amorphous In-Zn oxide (In:Zn = 1:2), 12 non-hydroxyl O atoms (those within 4 Å of the defect) at interstitial H (charge +1; as a hydroxyl; nearest metals Zn at 2.3 Å, Zn at 2.4 Å, In at 2.4 Å, Zn at 2.4 Å and In at 2.8 Å) by r²SCAN (remark: not checked against measurements; a learned potential made the glass; without the cell's charged background, about 0.2 eV higher per unit of positive charge) => average initial-state O 1s BE shift vs. the same atoms in the defect-free cell 0.13 eV
amorphous phase of In-Ga-Zn-O with 2:2:1 cation stoichiometry, In atom (bonded to 6 O; 3.35 Å from the defect) at interstitial H (charge -1; as a hydroxyl; nearest metals Ga at 2.3 Å, Ga at 2.8 Å, In at 2.9 Å, Zn at 2.9 Å and In at 3.3 Å) by LAK on r2SCAN geometries (remark: such values missed their lab check, which had only other elements; a learned potential made the glass; metals trap two of the electrons, and in HSE06 such forms are almost never as stable as charge +1; includes a lasting rearrangement of the glass) => ¹¹⁵In nuclear quadrupole coupling constant (C_Q) 275 MHz
the aqueous equilibrium [WO(O2)2(OH)(H2O)]⁻ ⇌ [WO(O2)2(OH)2]²⁻ + H⁺, ligand, in any protonation state: peroxide by ωB97M-V/SMD//B3LYP-D4 with 12 explicit outer waters plus a DLPNO-CCSD(T) correction found without them (remark: the same calculation in ωB97M-V/SMD missed its lab check; the method's mean absolute error on like measurements is 1.9 log units) => pKa value at 25 °C 12.4
C11b WSi2 (104)[010] symmetric tilt grain boundary by PBEsol (remark: not checked against measurements; the cut leaves faces that lie above the crystal's plain ones) => W_sep 4.06 J m⁻²